1. amorphous ZrSiO4, one Ar atom, at one cell's bottleneck, in a ring of 1 Zr, 6 Si and 7 O atoms, centred 1.68 Å from the nearest atom of the undisturbed glass, closest contact Ar to O 2.60 Å: rev-vdW-DF2 on r2SCAN+rVV10 geometries (remark: not checked against measurements; a learned potential made the glass) bottleneck energy of the easiest permeation path through the glass, relative to the permeant in vacuum 2.17 eV, energy barrier for diffusion along the easiest path through the glass (highest point minus lowest-energy site) 2.21 eV
2. a-TiSi2O6, one N2 molecule, at one cell's bottleneck, in a ring of 2 Ti, 4 Si and 6 O atoms, centred 1.89 Å from the nearest atom of the undisturbed glass, closest contact N to O 2.52 Å: PBE0-D3(BJ) on r2SCAN+rVV10 geometries (remark: not checked against measurements; a learned potential made the glass) bottleneck energy of the easiest permeation path through the glass, relative to the permeant in vacuum 1.14 eV, energy barrier for diffusion along the easiest path through the glass (highest point minus lowest-energy site) 1.42 eV
3. a-Ta2O5, one Ne atom: r2SCAN+rVV10 (remark: not checked against measurements; a learned potential made the glass; in some cells the top is approximate, as no saddle converged, or the barrier is only a lower bound for its path) median permeation barrier over 5 cells (highest point on the lowest-barrier path through the glass, relative to the free gas) 1.33 eV, ZPVE-corrected permeation energy barrier (top of the easiest percolation path through the glass, free gas taken as zero, median over 5 cells) 1.37 eV, diffusion energy barrier ΔE_diff (top of the easiest pathway through the glass, with the lowest-energy site as zero), median value for 5 cells 1.46 eV, ZPE-corrected Ea for diffusion (energy maximum on the lowest-barrier route through the amorphous solid, relative to the deepest site, median of 5 cells) 1.48 eV
4. amorphous Sc2O3, one N2 molecule: r2SCAN+rVV10 (remark: not checked against measurements; a learned potential made the glass; for the intact gas, which may also react with the glass; in some cells a lower path may be missing, or the gas is partly an ion, which semilocal DFT favours, or one of the path's saddles is unconfirmed, so the barrier may be too low) median permeation barrier over 5 cells (highest point on the lowest-barrier path through the glass, relative to the free gas) 4.13 eV, ZPVE-corrected permeation energy barrier (top of the easiest percolation path through the glass, free gas taken as zero, median over 5 cells) 4.19 eV, diffusion energy barrier ΔE_diff (top of the easiest pathway through the glass, with the lowest-energy site as zero), median value for 5 cells 2.89 eV, ZPE-corrected Ea for diffusion (energy maximum on the lowest-barrier route through the amorphous solid, relative to the deepest site, median of 5 cells) 2.87 eV
5. a-As2Se3, one HF molecule, bottleneck geometry for a single cell: centre to nearest atom of the empty glass 1.81 Å, shortest guest–glass separation H···Se 2.14 Å: PBE0-D3(BJ) on r2SCAN+rVV10 geometries (remark: not checked against measurements; a learned potential made the glass; a lower path may be missing) bottleneck energy of the easiest permeation path through the glass, relative to the permeant in vacuum 0.27 eV, energy barrier for diffusion along the easiest path through the glass (highest point minus lowest-energy site) 0.72 eV
6. amorphous LaAlO3, one Ne atom, at one cell's bottleneck, in a ring of 1 Al, 3 La and 4 O atoms, centred 1.68 Å from the nearest atom of the undisturbed glass, closest contact Ne to O 2.40 Å: rev-vdW-DF2 on r2SCAN+rVV10 geometries (remark: not checked against measurements; a learned potential made the glass; bonds of the glass change) bottleneck energy of the easiest permeation path through the glass, relative to the permeant in vacuum 1.68 eV
7. amorphous ZnSnO3, one H2 molecule: PBE0-D3(BJ) on r2SCAN+rVV10 geometries (remark: not checked against measurements; a learned potential made the glass; for the intact gas, which may also react with the glass; in some cells one of the path's saddles is unconfirmed, so the barrier may be too low, or a lower path may be missing, or the gas reacts beyond the saddle, or the energy may include a settling of the glass) median permeation barrier over 3 cells (highest point on the lowest-barrier path through the glass, relative to the free gas) 1.58 eV
8. a-In2O3, one He atom, at one cell's bottleneck, in a ring of 3 In and 3 O atoms, centred 1.84 Å from the nearest atom of the undisturbed glass, closest contact He to O 1.99 Å: rev-vdW-DF2 on r2SCAN+rVV10 geometries (remark: not checked against measurements; a learned potential made the glass; bonds of the glass change) bottleneck energy of the easiest permeation path through the glass, relative to the permeant in vacuum 1.91 eV, energy barrier for diffusion along the easiest path through the glass (highest point minus lowest-energy site) 1.37 eV